compound, space group, system, method, remark, result
monoclinic β-Ga2O3 (C2/m) with 4.17% of the Ga atoms replaced by As (1.6×10²¹ cm⁻³), -, "neutral dopants periodically arranged on Cs sites with 6-fold oxygen coordination, undoped lattice constants from r2SCAN, SOC omitted", LAK on r2SCAN geometries, "not checked against measurements; another form is close in energy, and other methods may prefer it", calculated band centre of the As s gap band above the VBM 1.83 eV; calculated lower edge of the As s gap level relative to the VBM 1.63 eV; calculated top of the in-gap As s band above the valence band maximum 1.93 eV; electron filling of the in-gap As s impurity band 100 %; percentage of the As s defect level within the gap projected onto As 29 %
bare monoclinic ZrO2(-111), -, "C atom (in C12H10Co2O6; bonded to H, C and 2 Co) of reacted dicobalt hexacarbonyl tert-butylacetylene (rearranged), coverage 0.75 per nm²", HSE06 ΔSCF on r2SCAN+rVV10 geometries, "its lab check passed, but had no case like this; other products may be lower", "C 1s binding energy (referenced to the vacuum level of the adsorbate-free surface, calibrated to one measured line) 289.88 eV"
gas-phase dissociative electron attachment e⁻ + Sb(OH)(OiPr)2 → Sb(OH)(OiPr)⁻ + OiPr, -, -, ωB97M-V//ωB97X-D3(BJ), not checked against measurements, thermochemical threshold at 0 K 2.17 eV
"Zn and Sn co-doped wurtzite AlN (25% and 25% of cation sites, respectively)", -, "0 GPa, one Al24Zn12Sn12N48 quasirandom supercell, spatially uniform +P to −P switching through P6_3/mmc", HSE06 on r2SCAN+rVV10 geometries, not checked against measurements, ferroelectric switching barrier 296.0 meV per formula unit
"Ca and Hf co-doped wurtzite AlN (16.7% and 16.7% of cation sites, respectively)", -, "(0001) thin film, in-plane biaxial strain -2%, one Al32Ca8Hf8N48 quasirandom supercell, homogeneous ferroelectric switching along the path through the planar h-BN-like configuration", HSE06 on r2SCAN+rVV10 geometries, not checked against measurements, ferroelectric switching barrier 448.0 meV per formula unit
OH-terminated β-Ga2O3(010) with 5.8 terminal and 5.8 bridging hydroxyls per nm², -, "surface Ga atom (bonded to 5 O, and to O of the adsorbate; 1.8 Å below the adsorbate-free surface's top heavy atom) beside the adsorbed product of the step O-GaMe2* + H2O → O-GaMe(OH)* + CH4 (earlier: GaMe3 binds at O-H and loses Me as CH4), surface concentration Γ = 0.73 nm⁻²", PBEsol ΔSCF on r2SCAN+rVV10 geometries, "its lab check passed, but had no case like this; the product may have lower forms", XPS chemical shift of Ga 2p3/2 from the substrate component -0.18 eV
"fluorinated monoclinic ZrO2(-111), with 18.0 F per nm²", -, "reaction ZrH4* → Zr vacancy + ZrH4(g) at a top Zr atom (originally bonded to 6 F; already out on the surface, 6.4 Å from its lattice site), in a rebuilt form of the surface, 1.33 nm² cell", rev-vdW-DF2//r2SCAN+rVV10, "not checked against measurements; includes a rearrangement of the surface; the surface has many rebuilt forms, and lower ones may exist; the surface is metastable, as it has a lower form", desorption energy (E_des) of the etch product 3.84 eV
"hydroxylated α-cristobalite SiO2(101) (single silanols, 4.9 OH/nm²)", -, "W atom (in F4W; bonded to 4 F, and to 2 O of the surface) of the adsorbed product of the step O-H* + O-WF5* → (O)2WF4* + HF (earlier: WF6 binds at O-H and loses F as HF), surface concentration Γ = 0.61 nm⁻²", r2SCAN on r2SCAN+rVV10 geometries, "the product may have lower forms; less sure, as electrons probably drifted into a level that the hole pulls down", "Bader charge on core-ionised W, counting the hole's positive charge 3.17 e; increase in the adsorbate's Bader electron population with the core hole (an overestimate of the charge transfer) 0.65"
"Zn and W co-doped wurtzite GaN (37.5% and 12.5% of cation sites, respectively)", -, "0 GPa, one Ga24Zn18W6N48 quasirandom supercell, spatially uniform +P to −P switching through P6_3/mmc", r2SCAN+rVV10, "not checked against measurements; a structure has almost no gap, so the k-mesh may be too coarse; an electronic state is unsure", ferroelectric switching barrier 214.3 meV per formula unit; E_reversed − E_initial (dopants fixed in place) 9.1 meV per formula unit
La2Si2O7 in non-crystalline form, -, "one Kr atom, at one cell's bottleneck, in a ring of 5 La, 1 Si and 6 O atoms, centred 1.79 Å from the nearest atom of the undisturbed glass, closest contact Kr to O 2.61 Å", r2SCAN+rVV10, a learned potential made the glass; bonds of the glass change; the energy may include a settling of the glass; a lower path may be missing, hop length d over the migration barrier 1.4 Å; largest net atomic displacement in the glass network on barrier crossing 1.4 Å; saddle-point energy of that single hop relative to its higher-energy endpoint (lower-precision settings) 0.12 eV; ETS − E(deeper site) for that single hop at coarser settings 0.16 eV
amorphous In-Ga oxide (In:Ga = 2:1), -, "O atom (neighbours In at 2.00 Å (which has 5 O), In at 2.09 Å (5 O), In at 2.13 Å (6 O)), defect-free, quenched sample 7", HSE06 ΔSCF on r2SCAN geometries, not checked against measurements; a learned potential made the glass, ΔBE(O 1s) relative to the O mean in the defect-free film -0.56 eV
amorphous InGaZnO_x (In/Ga/Zn molar ratio 3/1/1), -, "Ga atom (bonded to 4 O; 3.74 Å from the defect) at an O vacancy (charge 0; the missing O was bonded to 2 In and 2 Zn; nearest metals Zn at 1.4 Å, Zn at 1.5 Å, In at 2.4 Å, In at 2.6 Å and Zn at 3.6 Å)", r²SCAN, not checked against measurements; a learned potential made the glass; with the core hole its sign may differ, initial-state Ga 1s core-level binding energy shift relative to the Ga average in the defect-free film 0.17 eV; initial-state Ga 1s core-level binding energy shift relative to the same atom in the defect-free structure -0.03 eV
cleavage of the Si–N bond of the silicon nitride cluster model SiF3-NHSi(NH2)3 by H3PO4 in aqueous solution, -, "1 M etchant, 3 more waters treated explicitly, associative channel", PBE0-D3(BJ)/SMD//B3LYP-D4, this method missed its lab check, "Gibbs free energy of association of the separated reactants into the reactant complex at 25 °C -13.3 kJ/mol; ΔG of TS1 for Si-O bond formation at 25 °C with respect to the separate reactants 4.0 kJ/mol; relative Gibbs energy of intermediate 1 (adduct, 25 °C, separated reactants = 0) -41.3 kJ/mol; Gibbs energy ΔG at 25 °C of transition state 2 (2 hydrogen transfers) referenced to infinitely separated reactants -7.7 kJ/mol; G(INT2, adduct) − G(separated reactants) at 25 °C -36.0 kJ/mol; Gibbs free energy of TS3 (Si-N bond cleavage) relative to the separated reactants at 25 °C -21.0 kJ/mol"
amorphous SiO2 with one OH group to six Si (modelled as Si36O75H6), -, "reaction Si-OH + CH3OH → Si-OCH3 + H2O of one molecule with one Si-OH bond, at one 1.61 Å bond picked for a low transition state, with the attacked Si bonded to 4 O, and the leaving O to 1 H and 1 Si at an angle of 120° to the bond", r2SCAN+rVV10, this method missed its lab check on reaction energies; the glass is a bond-switching model, "energy of reaction (referenced to the free gas and pristine glass, with the byproduct desorbed to the gas phase, negative when favorable) -0.06 eV"
aqueous Ge-O scission with H3PO4 as the etching species (Ge(SiH3)3-OH cluster for SiGe), -, "1 M etchant, +3 explicit H2O, direct reaction, no adduct formed", LC-ωPBE-D3(BJ)/SMD//B3LYP-D4, this method missed its lab check; the change with temperature is unreliable, log10(k_Eyring/s⁻¹) per bond at 80 °C with 1 mol/L etchant 4.3; log10(k_Eyring/s⁻¹) per bond at 160 °C with 1 mol/L etchant 3.9
Al2Ti, Cmmm, "(O_i–Va_Ti) defect complex, a < b setting", r²SCAN, -, point-defect relaxation volume from a 216-site supercell calculation -1.6 Å^3; nearest defect atom–Al distance 1.94 Å; offset of the O atom from the centre of the vacant lattice site 1.87 Å; Bader net charge of the oxygen atom forming the defect -1.82 e
"SiH3CH3(ads) → CH3(ads) + SiH3(ads) on Mo3Si(110) (Si termination, Br precoverage 7.4 nm⁻²)", -, supercell area of 1.35 nm², optB88-vdW//rev-vdW-DF2, "the same calculation in rev-vdW-DF2 missed its lab check on clean surfaces' barriers; the layer rearranges into a higher form than its reference, and a lower one may exist; an adsorbed state may be short-lived", activation energy of the reverse reaction from the separately adsorbed products 0.19 eV
clean GaN(10-10), -, "reaction Ga(CH3)3(g) → Ga(CH3)2* + CH3* (dissociative adsorption; Ga(CH3)2 goes to the N atom and CH3 to the Ga atom) at two top atoms that face each other across a trough (bare Ga and bare N), 1.32 nm² cell", HSE06-D3(BJ)//r2SCAN+rVV10, not checked against measurements, E_ads of the unreacted molecule (negative = bound) -1.79 eV; reaction energy relative to the separated reactants -2.12 eV
"thermal ALD of CuAl2 on Al-terminated θ-CuAl2(001) from [CuI]3, then Al(N(CH3)2)3, then H2", -, "doses: 10 Pa for 2 s then 100 Pa for 10 s then 100 Pa for 10 s, with 5 s purges", a mean-field microkinetic model on rev-vdW-DF2 (worse than guessing on published processes), "this model missed its lab check; growth may be false or begin too cold, as the functionals may put it too far downhill; growth from the precursor alone may be false; saturation is unsure, as dense layers rebuild the surface; by-products leave only because the model's crowding weakens their binding; unlimited, CVD-like growth from an endless supply of gas, off the film's composition, with solid C favoured", net Al deposition per ALD cycle at 200 °C 6.6 atoms/nm²; net Cu deposition per ALD cycle at 200 °C 15 atoms/nm²; net Al deposition per ALD cycle at 300 °C 7.6 atoms/nm²; net Cu deposition per ALD cycle at 300 °C 17 atoms/nm²
bixbyite Y2O3, -, "(Al_Y–N_O) defect complex, charge +4, C1 symmetry, atom: the defect's Al, with 3 O, 1 N and 1 Y as neighbours", r²SCAN, -, largest wavenumber from the one-atom partial Hessian (rest of the lattice frozen) 612 cm^-1; Einstein-oscillator wavenumber ν̃_E for one atom vibrating along its second-stiffest axis in an otherwise rigid lattice 510 cm^-1; single-atom vibrational frequency in the softest direction with all other atoms frozen 477 cm^-1
bilayer of GaSe-type GaInS2 (S-Ga-In-S from the bottom) on GaSe-type GaInS2 (S-In-Ga-S from the bottom) sliding from AbbA BaaB to AbbA CbbC stacking, -, "sites labeled bottom to top, uppercase for anions and lowercase for cations", DFT-LDA, not checked against measurements, in-plane lattice parameter a constrained to the monolayer value 3.660 Å; sliding energy barrier out of the AbbA CbbC stacking 18.99 meV per unit cell; sliding barrier per area (out of AbbA CbbC stacking) 1.636 meV/Å²; sliding barrier out of AbbA BaaB stacking 15.89 meV per unit cell; peak interlayer shear stress (out of AbbA CbbC stacking) 418 MPa
N ingress at the Al-terminated (100) face of RuAl, -, "most weakly bound atom of a 5.6 atoms/nm² N adlayer (4 per cell), the rest remaining adsorbed, from its most stable subsurface site within 2.15 Å of the surface to its most stable site at a depth of 2.15–4.3 Å", rev-vdW-DF2, "not checked against measurements; metastable, as a structure with another adatom moved lies lower; a lower minimum on the outer side makes the barrier from there higher; not the effective barrier, as the route passes a lower minimum that would trap the atom", ETS − EIS without zero-point energy 1.53 eV
hydroxylated (0001) surface of α-Al2O3 with a bridging OH density of 15.3 nm⁻², -, "O atom (in a molecule with no bond to the surface; bonded to P; accepting 2 H bonds from O) of intact adsorbed BuPO3H2, surface concentration Γ = 0.73 nm⁻²", r2SCAN ΔSCF on r2SCAN+rVV10 geometries, not checked against measurements, core-level O 1s binding-energy shift (relative to O bonded to P in gaseous BuPO3H2) -1.50 eV; initial-state part of the O 1s shift (relative to O bonded to P in gaseous BuPO3H2) -0.36 eV; final-state (screening) part of the O 1s shift (relative to O bonded to P in gaseous BuPO3H2) -1.14 eV
W-site Ni paired with a neighbouring Se vacancy in free-standing ML 2H-WSe2, -, -, r2SCAN+rVV10 + spin-orbit coupling, such values missed their lab check, (-/2-) charge transition level above the VBM 1.89 eV; (-/2-) charge transition level below the CBM -0.48 eV; CTL (-1/-2) w.r.t. vacuum -3.20 eV